According to transition-state theory on ωB97M-V//r2SCAN+rVV10 with a CCSD(T) cluster correction, the reaction O-AlMe2* + H2O + H2O → O-AlMe(OH)* + CH4 + H2O (co-reactant's ligand exchange; following O-H* + AlMe3 → O-AlMe2* + CH4; the grafted Al is bonded to one O and one OH of the surface) on α-cristobalite SiO2(101) with 4.9 single silanols per nm² (1.63 nm² cell) (remark: r2SCAN+rVV10 missed its lab check on barriers; other bonds change too) has a log10 of the rate constant of crossing the barrier in s⁻¹ (from the adsorbed state, 100 °C) of 3.2, a log10 of the rate constant of crossing the barrier in s⁻¹ (from the adsorbed state, 200 °C) of 5.2, a log10 of the rate constant of crossing the barrier in s⁻¹ (from the adsorbed state, 300 °C) of 6.6 and a log10 of the rate constant of crossing the barrier in s⁻¹ (from the adsorbed state, 400 °C) of 7.5.
At the r²SCAN level, an O atom (bonded to 2 Ga and 1 Zn at 1.81 to 2.25 Å) in low-density amorphous InGaZnO$_4$ (5.24 g/cm³) (defect-free, quenched sample 2) (remark: such values missed their lab check; a learned potential made the glass) shows a quadrupole coupling C_Q of ¹⁷O of 5.55 MHz and a field-gradient asymmetry η of 0.56.